Simulation summary

DD-PBE0 on HSE06 geometries gives Si on B's site next to a vacancy of B in h-BN (space group P63/mmc) (at the measured lattice, charge -1, spin 1/2, about C1 symmetry, nucleus: B with 3 N at 1.39 to 1.47 Å, 3.89 Å from the atom with the most spin) an isotropic hyperfine parameter a for ¹¹B of 12.1 MHz, a dipolar hyperfine coupling T of ¹¹B (A∥ = a_iso + 2T) of 3.55 MHz, a boron-11 quadrupole coupling constant (QCC) of 3.46 MHz and a local spin population from Voronoi analysis of 0.011 electrons.